First-principles data

- CH3C(C)CH2 adsorbed on Al-terminated RuAl(100): rev-vdW-DF2 (remark: this method missed its lab check) formation energy referenced to gas-phase CH4 and H2 4.03 eV
- GeSi3 in P-4m2, Be on Ge's site, an ordered alloy, in the growth that favours it most, with chemical potentials relative to the elements of 0 eV for Be and 0 eV for Ge: r2SCAN with HSE06 band edges + a hydrogenic model with r2SCAN's band mass (remark: not checked against measurements) defect formation energy at the valence band maximum (q = 0) 2.66 eV, defect formation energy at the valence band maximum (q = -1) 2.69 eV
- rubidium hexabromoantimonate(IV) in Fm-3m, r2SCAN structure: r2SCAN + Boltzmann transport with a constant relaxation time (remark: this method missed its lab check on Hall coefficients for a constant mean free path; without dispersion, so weakly bound layers or chains may lie too far apart) normal Hall coefficient at 295 K (low field, negative for n-type conduction) -10.2 ×10⁻¹⁰ m³/C
- B-Ta2O5 in C2/c, As on O's site, on the 8f site with 2 Ta neighbours at a mean 1.92 Å: r²SCAN Bader charge on As for defect charge state q = +5 1.86 e, Bader charge on As for defect charge state q = +3 0.98 e, Bader charge on As for defect charge state q = -1 -0.76 e
- Ru(0001) slab with an ordered (2×2) overlayer of O adatoms in threefold hcp positions (¼ monolayer), F atom (bonded to 2 Ru of the surface) of reacted CF2 (split into CF (on Ru) and F (on Ru)), coverage 0.99 per nm²: PBEsol ΔSCF on r2SCAN+rVV10 geometries (remark: its lab check passed, but had no case like this; other products may be lower) EB(F 1s) (EF = 0, calibrated to one experimental line) 682.98 eV
- one In adatom on H/Si(100)-(2×1) with H–Si–Si–H dimers, unreacted with the surface: rev-vdW-DF2 (remark: the same calculation in r2SCAN+rVV10 missed its lab check) binding energy relative to the free atom (positive = bound) 1.10 eV
- hydroxylated α-cristobalite SiO2(101) (4.9 OH/nm², single silanols), etch step (*O)3Si(SH) + HF(g) + H2O(g) → (*O)3SiF + H2O(g) + H2S(g) (HF replacing SH, with H2O as the proton's relay), 1.63 nm² cell: HSE06-D3(BJ)//r2SCAN+rVV10 vacuum-aligned lowest unoccupied level of the product slab, free of gaseous products -1.34 eV
- C dangling bond (backed by three C, a C on a Si site of the top layer) with added F near the interface of SiO2 on the polar faces of 4H-SiC (model 4), 1.1 Å into the 4H-SiC from interface 1, the Si face, (0001), of 4H-SiC against SiO2: HSE06 (remark: one site in one model; the site was built around H, so may be tight; a lower structure may be missing; not checked against measurements) energy released on binding a free F atom, with the defect in charge state 0 both before and after 4.41 eV, E_bind relative to an isolated F atom (Fermi energy at the 4H-SiC VBM, positive for exothermic binding) 2.93 eV, binding energy relative to an isolated F atom with the Fermi level at midgap of 4H-SiC (positive = bound) 4.41 eV, binding energy with respect to free atomic fluorine for a Fermi level at the 4H-SiC conduction-band edge (positive means favourable) 4.41 eV
- gaseous Pt(CO)2(OH2)⁺, doublet, cation of: aquadicarbonylplatinum: ωB97X-D3(BJ) (remark: a structure keeps a stray imaginary mode) ZPE 1.083 eV, highest harmonic vibrational frequency 3897 1/cm
- single interstitial Cu atom in a-MgAl2O4, charge 0, mean over cells: DD-PBE0 on r2SCAN geometries (remark: not checked against measurements; a learned potential made the glass; charge or spin leaves the guest in some cells; an electronic state is unsure) effective migration barrier over 10 Å, measured from the lowest site 1.89 eV
- amorphous HfO2 film surface with an areal OH density of 6.7/nm², reaction O-H* + Hf(NMe2)4 → O-Hf(NMe2)3* + HNMe2 (Hf(NMe2)4 = tetrakis(dimethylamido)hafnium), 1.19 nm² cell, gas at 10 Pa: transition-state theory on HSE06-D3(BJ)//r2SCAN+rVV10 (remark: r2SCAN+rVV10 missed its lab check on sticking probabilities; a lower path may exist; includes a rearrangement of the surface; one patch of a glass that a learned potential made; with estimated vibrations) log10 of the site-normalized net reaction rate in s⁻¹ at 150 °C, with competing channels neglected 4.1, log10 of the site-normalized net reaction rate in s⁻¹ at 250 °C, with competing channels neglected 4.1, log10 of the site-normalized net reaction rate in s⁻¹ at 350 °C, with competing channels neglected 4.0, log10 of the site-normalized net reaction rate in s⁻¹ at 450 °C, with competing channels neglected 4.0
- peroxide center from intrinsic hole trapping in amorphous Ga2O3 (q = +2), on atoms within a few Å of an O site at the top of the valence band, originally bonded to Ga at 1.76 Å, Ga at 1.83 Å: HSE06 (remark: a learned potential made the glass; not checked against measurements, and a related check on crystals missed; a single hole may be bound too weakly; one site in one model) U_eff -0.92 eV
- CH2NC* -> CHNC* + H* on δ-Ni2Si(100) with Ni termination, in the b < a < c setting: harmonic transition-state theory on RPBE//rev-vdW-DF2 log10 kf(200 °C) in s⁻¹ 4.3, log10 kf(300 °C) in s⁻¹ 5.8, log10 kf(400 °C) in s⁻¹ 6.8, log10 of the site-normalized backward rate constant in s⁻¹ at unit coverages, 300 °C 9.9
- gas-phase dissociative ionization e⁻ + MoEtCl4 → MoEtCl3 + Cl⁺ + 2 e⁻: ωB97M-V//ωB97X-D3(BJ) (remark: not checked against measurements) thermodynamic threshold (T = 0 K) 15.04 eV
- In3AlAs4 in P-43m, Ga_Al center, an ordered alloy: DD-RSH-CAM only stable charge state q 0.00 e
- gas-phase dissociative ionization e⁻ + CH2=C=O → CO + CH2⁺ + 2 e⁻, parent molecule: ketene: r2SCAN-D4//ωB97X-D3(BJ) thermodynamic threshold (T = 0 K) 14.10 eV
- process HF + Si(OH)(OSiH3)2(NHSiH3) → SiH3(OH) + SiF(OH)(OSiH3)(NHSiH3) in the aqueous phase, undissociated molecules at 1 mol/L in pure water, no explicit solvent: LC-ωPBE-D3(BJ)/SMD//B3LYP-D4 (remark: checked against only a few measurements; the continuum hydrates HF too weakly) Gibbs free energy of reaction at 25 °C -24.4 kJ mol⁻¹
- the gas-phase reaction Ca(OtBu)2 → Ca(OtBu) + OtBu: PBE0-D3(BJ) Ca-L bond length in the reactant (L = leaving ligand, bound through O) 2.024 Å, Wiberg-Mayer bond order to the leaving group (total) 0.35, relaxed force constant of the breaking bond 235 N/m, Bader charge of the leaving ligand in the reactant -0.82 e, electronic dissociation energy with fragments kept at their geometries in the reactant 397 kJ mol⁻¹
- non-crystalline In–Ga–Zn oxide with [In]:[Ga]:[Zn] = 1:3:2, Ga atom (with a share of the trapped electrons; neighbours O at 1.83, 1.86 and 1.92 Å; nearest metal Ga at 2.40 Å; 1.61 Å from the defect) at an O vacancy holding one H (charge -1; as H on metal; the missing O was bonded to 3 Ga; nearest metals Ga at 1.6 Å, Ga at 1.8 Å, Ga at 2.1 Å, Ga at 3.4 Å and Ga at 3.6 Å): r²SCAN (remark: not checked against measurements; a learned potential made the glass; metals trap two of the electrons, and in HSE06 such forms are almost never as stable as charge +1; without the cell's charged background, about 0.2 eV higher per unit of positive charge; with the core hole its sign may differ) initial-state ΔBE(Ga 1s) vs. the Ga mean in the defect-free film -0.58 eV, initial-state contribution to the Ga 1s binding energy shift, referenced to the same atom with no defect present -0.19 eV
- amorphous In-Ga mixed oxide with a molar In-to-Ga ratio of 1:1, O atom (neighbours In at 2.06 Å (which has 5 O), In at 2.08 Å (6 O), In at 2.14 Å (6 O)), defect-free, quenched sample 4, 1 eV broadening, energy scale calibrated to ZnO's measured peak: LAK with a full core hole on r2SCAN geometries (remark: not checked against measurements; a learned potential made the glass) O K-edge XAS peak cross-section (1st of 4 peaks) 1.13 Mb, O K-edge absorption cross section at the 2nd of 4 peaks 0.76 Mb, oxygen K-edge X-ray absorption cross section at peak 3 of 4 0.73 Mb, maximum cross-section of the 4th of 4 peaks in the O K-edge absorption spectrum 0.40 Mb
- clean (10-10) surface of wurtzite ZnO, surface Zn atom (bonded to 3 O, and to N of the adsorbate; 0.1 Å above the adsorbate-free surface's top heavy atom; one of 3 alike) beside the adsorbed product of the step Hf(NMe2)3* → Hf(NMe2)2* + NMe2* (earlier: Hf(NMe2)4 dissociates at its bond to NMe2), coverage 0.75 per nm²: HSE06 ΔSCF on r2SCAN+rVV10 geometries (remark: its lab check passed, but had no case like this; its calibration, in a metal, may not carry over; the product may have lower forms) BE(Zn 2p3/2) relative to E_vac of the surface prior to adsorption (single-line experimental calibration) 1026.48 eV
- gaseous BCl3(NCMe), name: (acetonitrile)trichloroboron: ωB97X-D3(BJ) B–Cl interatomic distance (central atom to ligand) 1.821 Å, internuclear separation R(B–N) 1.610 Å, θ(Cl–B–Cl) 114 deg, Cl–B–N angle 105 deg
- hydroxylated monoclinic ZrO2(-111), with 2.3 terminal OH, 2.3 bridging OH and 2.3 H2O per nm², reaction O-H* + HfCl4 → O-HfCl3* + HCl (first ligand exchange), 1.33 nm² cell: HSE06-D3(BJ)//r2SCAN+rVV10 (remark: not checked against measurements) ΔE_rxn (separated reactants → separated products) -2.14 eV, reaction energy from isolated reactants to adsorbed products (before desorption) -2.51 eV, energy of desorption of the volatile reaction product 0.37 eV
- gas-phase insertion reaction of SiH2 with MoO2F2 giving MoO2(SiH2F)F: CCSD(T)//ωB97X-D3(BJ) (remark: the same calculation in ωB97M-V missed its lab check on transition metals' reaction enthalpies; a species has a lower, rearranged form) enthalpy change from reactants to products at 298 K -237.0 kJ mol⁻¹
- gaseous TiCp2Me2⁻, doublet, anion of: bis(cyclopentadienyl)dimethyltitanium: ωB97X-D3(BJ) shortest centre–ligand Ti–C bond distance 2.225 Å, longest center-to-ligand Ti–C distance 2.452 Å, θ(C–Ti–C) 85 deg, smallest angle at Ti between C and a Cp ring centroid 107 deg, largest C–Ti–Cp(centroid) angle 108 deg, θ(Cp-Ti-Cp) 133 deg
- product complex for the gas-phase ligand-exchange reaction AlF3 + SiH2I2 → AlF2I + SiH2FI, singlet: PBE0-D3(BJ)//ωB97X-D3(BJ) (remark: not checked against measurements) enthalpy minus the summed enthalpies of the isolated reactants, all at 298 K -76.6 kJ mol⁻¹
- the reaction CH3C(C)CH3* + O* → CH3C(C)CH2* + OH* on W(110): r2SCAN+rVV10//rev-vdW-DF2 (remark: the same calculation in rev-vdW-DF2 missed its lab check) activation energy relative to the separately adsorbed reactants 1.31 eV
- hydrogenated a-SiCN containing 39 atom % H (Si36N22C28H54 supercell), reaction Si-C + H2 → Si-H + H-C of one molecule with one Si-C bond, at one 1.89 Å bond picked as typical, with the attacked Si bonded to 1 N and 3 C, and the leaving C to 4 Si at angles of 89°, 104° and 132° to the bond: rev-vdW-DF2 on r2SCAN+rVV10 geometries (remark: the same calculation in r2SCAN+rVV10 missed its lab check on reaction energies; the glass is a bond-switching model) ΔEr with respect to the isolated gas molecule and the empty glass host (exothermic if < 0) 1.77 eV
- adsorbed WCl6 on amorphous Al2O3 at an OH coverage of 7.2 groups per nm², coverage 0.90 per nm², intact: r2SCAN+rVV10 (remark: one small patch, and a learned potential made the glass; the surface is metastable, as it has a lower form; a bond of the surface opens) shortest hydrogen bond donated by surface O-H groups, H···Cl distance 2.50 Å, largest W-Cl bond length change upon adsorption 0.033 Å
- an antiparallel bilayer of MoSe2 on WSe2 in AbA CbC stacking, sites lettered from the bottom, anions in capitals, strained to a common lattice: LDA (remark: not checked against measurements) vacuum-aligned VBM (upper-side vacuum) -5.380 eV, CBM energy referenced to the top-surface vacuum level -4.077 eV
- tetragonal (P42/nmc) Hf0.5Zr0.5O2 with Co on 3.12% of the cation sites and compensating vacancies on 1.56% of the O sites, stress-free, one quasi-random Zr16Hf15CoO63 cell: r2SCAN+rVV10 effective coordination number of cobalt 4.3, mean Co bond length 2.048 Å, effective coordination number of hafnium 6.6, mean Hf bond length 2.134 Å, effective coordination number of zirconium 6.7, mean Zr bond length 2.154 Å
- non-crystalline In–Ga–Zn oxide with [In]:[Ga]:[Zn] = 1:2:1, O atom (of a hydroxyl; neighbours Ga at 2.07 Å (which has 5 O), In at 2.23 Å (6 O), In at 2.25 Å (5 O); H at 0.978 Å; 0.98 Å from the defect) at interstitial H (charge +1; as a hydroxyl; nearest metals Ga at 2.5 Å, In at 2.7 Å, Zn at 2.7 Å, In at 2.9 Å and Ga at 2.9 Å): HSE06 on r2SCAN geometries (remark: such values missed their lab check; a learned potential made the glass) NQCC C_Q for ¹⁷O -5.86 MHz, electric-field-gradient (EFG) asymmetry η 0.33